Computed values

* PdGeO4 (space group Cmmm), (010) surface: r2SCAN work function 7.40 eV
* Mo2MnB2 (space group P4/mbm), (221) surface: r2SCAN+rVV10 work function 4.53 eV
* Hf<sub>2</sub>ZrNi<sub>9</sub> (0001) surface (space group P-3m1), non-spin-polarized: PBEsol work function 4.74 eV
* inverse Heusler Mn<sub>2</sub>NiSn (110) surface: r2SCAN work function 4.33 eV
* Fe<sub>7</sub>As<sub>17</sub> (10-1) surface (space group C2/m): r2SCAN work function 4.94 eV
* NbB (114) surface (space group I4<sub>1</sub>/amd): r2SCAN work function 3.72 eV [lab value: NbB (Cmcm): work function = 3.58 eV (extrapolated to 0 K from linear high-temperature dependence)]
* YNi<sub>2</sub>Pd<sub>4</sub> (131) surface (space group Cmmm): PBEsol work function 4.30 eV
* RbK5Si6B18 (0001) (space group P-3m1): r2SCAN work function 1.89 eV
* WGe<sub>2</sub> (113) surface (space group Pnma): r2SCAN work function 4.54 eV
* ZrTi<sub>2</sub>O<sub>2</sub> (130) surface (space group Cmmm): r2SCAN work function 3.95 eV
* LiMo<sub>4</sub>Co<sub>5</sub>Ge<sub>5</sub> (110) surface (space group I-4), non-spin-polarized: r2SCAN+rVV10 work function 4.30 eV
* BaCaB<sub>4</sub>C<sub>4</sub> (001) surface (space group P4/nbm): r2SCAN work function 1.80 eV